(Sc, Mo)-codoped t-HfO2 (P42/nmc) with dopants on 12.5% and 6.25% of cation sites, respectively (no applied stress, one SQS realization with cell contents Hf26Sc4Mo2O64) was studied in r2SCAN meta-GGA (remark: not checked against measurements; the tetragonal cell is distorted, and is tetragonal only on average), where its min(a_pc, b_pc, c_pc) equals 5.057 Å, its intermediate-length cell edge in the pseudocubic setting equals 5.079 Å and its longest edge of the pseudocubic cell equals 5.181 Å.
Within rev-vdW-DF2, the reaction 2 WOCl4(g) + 3 H2(g) → W(s) + WO2Cl2(g) + 6 HCl(g) (remark: this method missed its lab check, putting depositions too far uphill) is found to have a reaction energy from total electronic energies of 1.88 eV, a free energy change of the reaction at 200 °C, 1 bar of each gas of 0.36 eV, a free energy change of the reaction at 300 °C, 1 bar of each gas of 0.05 eV and a free energy change of the reaction at 400 °C, 1 bar of each gas of -0.26 eV.
The ligand transfer F* + HCl → Cl* + HF, which hands Cl to a top Hf atom (originally bonded to 6 F) on amorphous-state HfOF2 (surface area of 1.39 nm² per cell) was studied in r²SCAN+rVV10 (remark: not checked against measurements; one site of one small amorphous model), where its adsorption energy before reaction (negative if bound) equals -0.58 eV, its energy change of reaction, separated reactants to products after desorption equals 0.26 eV, its energy of the adsorbed product state with respect to the separated reactants equals -0.11 eV and its desorption energy (E_des) of the gas-phase product equals 0.37 eV.
a regular Si atom (as a self-trapping site) near the interface of amorphous HfO2 on amorphous SiO2 (z = 2.9 Å into a-SiO2 (z = 0 at interface 1), bonding neighbors: 4 O) was studied in HSE06 hybrid DFT (remark: one site in one model), where its total spin moment in charge state -1 equals 1 Bohr magnetons and its largest Hirshfeld-projected spin on any one atom, an Si atom, charge state -1 equals 0.63 Bohr magnetons.
Br diffusing interstitially in pentatitanium trisilicide in #193 was studied in PBEsol on rescaled r²SCAN geometries (remark: not checked against measurements), where its classical energy barrier to three-dimensional migration (no ZPE) equals 6.51 eV and its migration energy E_m for three-dimensional diffusion including r2SCAN ZPE equals 6.50 eV.
Within PW6B95-D3(BJ)//ωB97X-D3(BJ), the gas-phase reaction SiI2(OCH3)2 + HI → SiI3OCH3 + CH3OH (remark: the same calculation in ωB97M-V missed its lab check on activation energies) is found to have an activation enthalpy at 298 K relative to the separated reactants on the singlet surface of 80.7 kJ/mol.
Within ωB97M-V/SMD//B3LYP-D4, the first transition state in the wet etching of SiGe by F⁻(aq), modeled as Si-O bond breaking in the Si(GeH3)3-OH cluster (3 further explicit waters, etchant at 1 mol/L, associative path; at this point: Si-F forms) is found to have a Si–O(leaving group) Wiberg bond index of 0.75, a partial charge on the central Si from IAO population analysis of 0.78 e, a leaving O atom charge (IAO) of -0.91 e and a WBI of the forming Si–F bond of 0.19.
The band of the rock of CH3 bonded to N (the 2nd highest in wavenumber of 3 such; 3 modes per cell) at the reacting site after the step Mg-O-H* + Hf(NMe2)4 → Mg-O-Hf(NMe2)3* + HNMe2 (earlier: MgCp2 binds at O-H and loses Cp as CpH, then H2O replaces the grafted group's Cp with OH, releasing CpH) on alpha-cristobalite SiO2 (101) surface carrying 4.9 × 10¹⁴ single silanols/cm² (in-plane cell area of 1.6 nm²) was studied in r²SCAN+rVV10 (remark: such values missed their lab check in r2SCAN+rVV10; the product may have lower forms), where its harmonic vibrational frequency of the band's lowest mode equals 1150 cm⁻¹ and its harmonic vibrational frequency of the band's highest mode equals 1165 cm⁻¹.
Within RPBE//rev-vdW-DF2, cyclo[C(CH)CCHCHCH] adsorbed on Si-terminated PtSi(011) (axes b < a < c) precovered with 15.8 Si per nm² (in-plane cell area 1.58 nm²) (remark: the same calculation in rev-vdW-DF2 missed its lab check on clean surfaces; the surface itself rearranges; the search may have missed a lower arrangement of the layer) is found to have a formation energy w.r.t. CH4(g) + H2(g) of 8.43 eV and an adsorption energy relative to that on the clean surface (positive = destabilized) of 0.56 eV.
polar orthorhombic (Pca21) ZrO2 with Gd on 12.5% of the cation sites and F on 6.25% of the anion sites (stress-free, one quasi-random Zr28Gd4O60F4 cell, uniform polarization reversal through the tetragonal structure) was studied in DFT (PBEsol) (remark: the same calculation in r2SCAN+rVV10 missed its lab check; the tetragonal structure is distorted; real films switch at far lower fields), where its intrinsic E_c from the steepest slope of the path (forward) equals 13.1 MV/cm and its intrinsic coercive field from max. dE/dP along the path, backward switching equals 7.8 MV/cm.
An O atom (neighbours Zn at 1.93 Å (which has 5 O), Zn at 1.95 Å (5 O), Ga at 1.98 Å (5 O), Zn at 2.36 Å (5 O)) in low-density amorphous InGaZnO4 (5.53 g/cm³) (quenched, defect-free, sample ID 5, 1 eV broadening applied, energy calibrant: measured ZnO peak) was studied in LAK with a full core hole on r²SCAN geometries (remark: such values missed their lab check; a learned potential made the glass), where its oxygen K-edge XAS onset (0.25 Mb cross-section threshold) equals 531.78 eV, its center of gravity of the O K-edge absorption from 528 to 548 eV equals 538.80 eV, its O K-edge XAS peak position (1st of 3 peaks) equals 533.9 eV, its O K-edge NEXAFS peak energy (2nd peak out of 3) equals 539.0 eV and its O K-edge XANES peak position (peak 3 of 3) equals 542.2 eV.
Ge-site Al next to Ge-site Si in rutile germanium dioxide (charge 0, spin 1/2, about Cs symmetry, nucleus: Al with 6 O at 1.84 to 2.01 Å, part of the defect, 2.01 Å from the atom with the most spin) was studied in DD-PBE0 on HSE06 geometries, where its aluminum-27 nuclear quadrupole coupling eQV_zz/h equals -4.68 MHz and its site spin magnetisation (Voronoi-cell integration) equals -0.006 electrons.
Within harmonic transition-state theory on r²SCAN+rVV10//rev-vdW-DF2, the reaction N2H4* → 2 NH2* on Ru(10-15) precovered with 0.6 cymene per nm² (1.69 nm² cell, cymene: p-cymene) (remark: the same calculation in rev-vdW-DF2 missed its lab check on clean surfaces' barriers; the search may have missed a lower arrangement of the layer) is found to have a log₁₀ of the forward rate constant k_f (s⁻¹) at 200 °C of 8.1, a log₁₀ of the forward rate constant k_f (s⁻¹) at 300 °C of 9.1, a log₁₀ of the forward rate constant k_f (s⁻¹) at 400 °C of 9.7 and a log10 k_b (s⁻¹ per site, unit coverages) at 300 °C of -15.4.
a zero-bias MIM junction of FE Hf0.5Zr0.5O2(111) (Pca2_1) with Ru(0001) on both sides (6 cation planes thick, ordered alloy, hcp Ru strained to fit the film, abrupt single-domain model, polarization counted from cubic fluorite, with Al in place of the metal of the electrode's first plane at its top interface, polarized away from the top interface, at the interface that the polarization points toward) was studied in r²SCAN+rVV10 (remark: not checked against measurements), where its N_contacts/A for O(film)–Ru(electrode) equals 6.6 per nm², its closest O(film)···Ru(electrode) contact equals 2.04 Å, its average O(film)–Ru(electrode) contact distance equals 2.09 Å, its N_contacts/A for Zr(film)–Ru(electrode) equals 17.7 per nm², its closest Zr(film)···Ru(electrode) contact equals 2.93 Å and its average Zr(film)–Ru(electrode) contact distance equals 3.38 Å.
Within ωB97M-V//ωB97X-D3(BJ), the gas-phase reaction Ru(C2H5)Cp(CO)2 + SiH3NHSiH3 → Ru(N(SiH3)2)Cp(CO)2 + C2H6 (second reactant: a molecular model of an imide bridge; surface modeled: silicon nitride) (remark: not checked against measurements; one step's saddle wasn't found in DFT) is found to have an enthalpy change at 298 K from the separated reactants to the singlet activated complex of step 1 of 2 of 188.4 kJ/mol.
Within r²SCAN ΔSCF on r²SCAN+rVV10 geometries, a surface Co atom (bonded to 9 Co, and to N of the adsorbate; 0.3 Å above the adsorbate-free surface's top heavy atom) beside intact adsorbed NEt3 on bare Co(0001) (coverage 1.19 per nm²) (remark: its lab check passed, but had no case like this; about the mean of a spin-split line) is found to have an E_B(Co 2p3/2) − E_B(substrate Co 2p3/2) of -0.16 eV, an initial-state term of ΔE_B(Co 2p3/2) relative to the substrate line of -0.23 eV and a final-state contribution to the Co 2p3/2 core-level shift relative to the substrate peak of 0.07 eV.
Within TASK on r²SCAN geometries, heavily oxygen-doped 4H-SiC (P6_3mc) with 1.56% silicon-site substitution (7.6×10²⁰ cm⁻³) (periodic dopant array (neutral), hexagonal site, first shell 4 C, lattice not relaxed for doping (undoped r2SCAN), Cs point group at the site, without SOC) (remark: not checked against measurements; another form is close in energy, and other methods may prefer it) is found to have a scattering potential of the dopant for conduction electrons (product of cell volume and r.m.s. matrix element, wave vector change 1.18 Å⁻¹, 0.00 eV from the band edge) of 40 eV Å³.
Within HSE06 hybrid DFT, C-site Bi in silicon carbodiimide nitride in #41 (remark: this method missed its lab check on levels) is found to have a luminescence band width at 300 K for capture of an electron by the defect with charge 0 of 0.62 eV.
A Cl atom (bonded to Nb; Cl-Nb 2.27 Å) of intact adsorbed NbCl5 on Si(100)-(2×1) with every dimer capped by one OH and one H, the OH groups aligned on one side of the row (0.85 nm⁻² coverage) was studied in r²SCAN ΔSCF on r²SCAN+rVV10 geometries (remark: not checked against measurements; the surface is metastable, as it has a lower form; less sure, as electrons probably drifted into a level that the hole pulls down), where its E_B(Cl 2p3/2) minus mean E_B of the 5 Cl bonded to Nb in gaseous NbCl5 equals -2.10 eV and its final-state part of the Cl 2p3/2 XPS binding-energy shift relative to Cl bonded to Nb in isolated NbCl5, mean over 5 such atoms equals -1.53 eV.
a single Mn atom adsorbed on Cu(100) at a biaxial strain of −1.5% was studied in r²SCAN+rVV10, where its minimum adatom–Cu distance in the ground-state adsorption geometry equals 2.51 Å, its adatom z coordinate at its ground-state site, with the clean surface's topmost atom at z = 0 equals 1.81 Å, its atoms-in-molecules (AIM) charge at the lowest-energy site equals 0.54 e and its adatom local spin magnetic moment, magnitude, by Hirshfeld analysis at the energetically most favorable site equals 4.78 Bohr magnetons.
Within harmonic transition-state theory on r²SCAN+rVV10//rev-vdW-DF2, the reaction Ni(Me-amd)2* + H* → Ni(Me-amd)* + HMe-amd* on Al-terminated Ni2Al3(10-11) (HMe-amd: N,N'-dimethylacetamidine, Me-amd: N,N'-dimethylacetamidinate) (remark: the same calculation in rev-vdW-DF2 missed its lab check on barriers; the saddle is only one stage's, and another may be higher; a lower path, on which other bonds change too, may exist; the barrier may be far too high, as the path may not begin at the reactant's lowest pose; DFT didn't follow the whole path) is found to have a log10 k_fwd (s⁻¹ per site, unit coverages) at 200 °C of -4.2, a log10 k_fwd (s⁻¹ per site, unit coverages) at 300 °C of -1.4, a log10 k_fwd (s⁻¹ per site, unit coverages) at 400 °C of 0.7 and a log10 k_b (s⁻¹ per site, unit coverages) at 300 °C of -3.9.
H2 on CH2CHCH2/Mo(321) at a precoverage of 2.7 CH2CHCH2/nm² (in-plane cell area 1.11 nm²) was studied in RPBE//rev-vdW-DF2 (remark: the same calculation in rev-vdW-DF2 missed its lab check on clean surfaces), where its adsorption energy, with more negative values meaning stronger binding equals -0.04 eV.
Rh(100) with adsorbed BHCl2 was studied in rev-vdW-DF2 (remark: this method missed its lab check), where its adsorption energy, with more negative values meaning stronger binding equals -1.95 eV and its formation energy E_f with respect to gaseous HCl, BH3 and H2 equals -3.74 eV.
Within r2SCAN meta-GGA, O-site N next to La-site Zr in hexagonal lanthanum oxide (C1-symmetric defect at the 4-fold O site, q = +3) is found to have a nitrogen–oxygen bond distance in the defect center of 1.366 Å and a total spin magnetic moment of 1 Bohr magnetons.
Within r²SCAN with HSE06 band edges, the Mg interstitial in zircon (ZrSiO4) (remark: the carriers may be the host's own; a lower state may be missing; a charge may not be stable; such peaks were too low in GaN) is found to have a luminescence band maximum for radiative capture of a hole by the defect with charge +1 of 4.62 eV.
Within r2SCAN meta-GGA, an O atom (bonded to 2 In and 2 Ga; 3.52 Å from the defect) at an O vacancy (charge +2; the missing O was bonded to 4 In; nearest metals In at 2.2 Å, In at 2.4 Å, In at 2.6 Å, Ga at 2.7 Å and In at 2.8 Å) in amorphous oxide with a metal composition of In:Ga:Zn = 2:3:1 (remark: such values missed their lab check; a learned potential made the glass; the sign means little, as η is near 1) is found to have a C_Q(¹⁷O) of 2.78 MHz and a quadrupolar asymmetry parameter η_Q of 0.97.
Within r2SCAN meta-GGA, an O atom (bonded to 1 Ga and 2 Zn; 3.22 Å from the defect) at an O vacancy holding one H (charge +1; as H on metal; the missing O was bonded to 1 Ga and 3 Zn; nearest metals Zn at 1.8 Å, Zn at 1.8 Å, Zn at 2.7 Å, Zn at 2.9 Å and Ga at 2.9 Å) in amorphous In-Ga-Zn oxide (In:Ga:Zn = 1:3:6) (remark: not checked against measurements; a learned potential made the glass; includes a lasting rearrangement of the glass; without the cell's charged background, about 0.2 eV higher per unit of positive charge; with the core hole its sign may differ) is found to have an initial-state O 1s core-level binding energy shift relative to the O average in the defect-free film of -0.37 eV and an O 1s binding energy shift without final-state effects, relative to the same atom in the absence of the defect of -0.14 eV.
AlH2I adsorbed on the Al-terminated NiAl(100) surface was studied in optB88-vdW//rev-vdW-DF2 (remark: the same calculation in rev-vdW-DF2 missed its lab check on binding energies), where its G_ads (harmonic), 10 Pa, 200 °C equals -1.46 eV, its G_ads (harmonic), 10 Pa, 300 °C equals -1.19 eV and its G_ads (harmonic), 10 Pa, 400 °C equals -0.93 eV.
a single Au adatom on β-Si3N4(10-10) with 4.5 NH2 and 4.5 NH per nm² (unreacted on the surface) was studied in DFT (PBEsol) (remark: the same calculation in r2SCAN+rVV10 missed its lab check; may include a change of the surface itself), where its adatom binding energy E_b, free-atom reference (positive = bound) equals 1.22 eV.
single Cd atom on suspended single-layer 1T-PtS2 with one V_S in the top face was studied in rev-vdW-DF2 on r²SCAN+rVV10 geometries (remark: the same calculation in r2SCAN+rVV10 missed its lab check), where its adsorption energy at the most stable site, relative to the isolated atom (positive = bound) equals 0.51 eV, its ΔE_TS for atom permeation, referenced to the gas-phase atom equals 1.42 eV, its most favourable site energy, adatom on the perfect sheet taken as zero equals -0.40 eV and its energy difference between the penetration transition state and an adatom on the pristine sheet, positive if the transition state is higher equals 1.53 eV.
The reaction C3H8(g) → CH(CH3)2* + H* (dissociative adsorption; CH(CH3)2 goes to the Al adatom and H to the N rest atom) at an adatom and the nearest rest atom (bare Al and bare N) on 2×2 Al adatom structure of clean AlN(000-1) (A = 1.00 nm² per surface cell) was studied in transition-state theory on ωB97M-V//r²SCAN+rVV10 (remark: r2SCAN+rVV10 missed its lab check on barriers), where its log rate (base 10, s⁻¹ per free site) with the gas at 1 Torr as the initial state, at 1100 °C equals 0.0, its log rate (base 10, s⁻¹ per free site) with the gas at 1 Torr as the initial state, at 1350 °C equals 0.4, its log rate (base 10, s⁻¹ per free site) with the gas at 1 Torr as the initial state, at 1600 °C equals 0.7, its log10 of the rate constant in s⁻¹ from the adsorbed state at 1100 °C equals 8.5, its log10 of the rate constant in s⁻¹ from the adsorbed state at 1350 °C equals 9.2 and its log10 of the rate constant in s⁻¹ from the adsorbed state at 1600 °C equals 9.6.
Within rev-vdW-DF2, the band of the Mo-F stretch of F bonded to Mo (mixed with the Al-O stretch of OH bonded to two Al; one mode per cell) at the reacting site before the step O-H* + (O)2MoF4* → (O)3MoF3* + HF (earlier: MoF6 binds at O-H and loses F as HF, then the grafted group loses F as HF to another O-H) on hydroxylated α-Al2O3(0001) surface with 15.3 bridging OH groups per nm² (in-plane cell area of 1.4 nm²) is found to have a ⟨d⟩ of the stretching bonds of 1.926 Å.